Computed values

According to DFT-r2SCAN, an O atom (neighbours Ga at 1.85 Å (which has 4 O), Ga at 1.85 Å (3 O), In at 2.14 Å (5 O); 2.66 Å from the defect) at an O vacancy (charge +1; the missing O was bonded to 1 In, 1 Ga and 1 Zn; nearest metals Zn at 1.9 Å, Ga at 2.0 Å, In at 2.6 Å, Ga at 2.6 Å and In at 2.9 Å) in amorphous InGaZnO4 (a-InGaZnO4) (remark: a learned potential made the glass; it may ionize in a larger cell; this form is never the stable one in HSE06) has a s-projected atomic spin population (PAW sphere) of 0.006 electrons and an atomic p spin population (PAW sphere) of 0.047 electrons.